Computed values

rVV10 run on SbP in #2, neutral antimony antisite on the phosphorus site (SbP), P-rich case, periodic cell with 36 atoms (remark: doubtful: the cells may differ in a second way, such as a distortion that only some of them made, so their differences needn't come from the stated change) finished: defect formation energy = 0.21 eV
r2SCAN run on MgZn3S2Se2 in P3m1, neutral Zn interstitial, 64-atom cell, from the pure elements finished: defect formation energy = 2.89 eV
LDA run on CsCu4S3 in P4/mmm, neutral O interstitial, 32-atom cell, from the pure elements (remark: doubtful: it includes the strain energy of another functional's geometry) finished: defect formation energy = -1.49 eV
r2SCAN run on Hf-Co-Ni compound HfCoNi4 in #216, neutral missing cobalt atom (VCo), 24-atom cell, chemical potentials of the pure elements (remark: doubtful: it includes the strain energy of another functional's geometry) finished: defect formation energy = 1.48 eV